| Compound | Theory | Ga-L bond length in the reactant (L = leaving ligand, bound through S) [angstrom] | Total WMBO to the leaving ligand | Relaxed stretching force constant of the bond being broken [N/m] | Bader charge of the leaving ligand in the reactant [e] | De to unrelaxed fragments [kJ mol⁻¹] |
|---|---|---|---|---|---|---|
| the gas-phase reaction GaMe2(SMe) → GaMe2 + SMe | PBE0-D3(BJ) | 2.198 | 1.10 | 203 | -0.49 | 360 |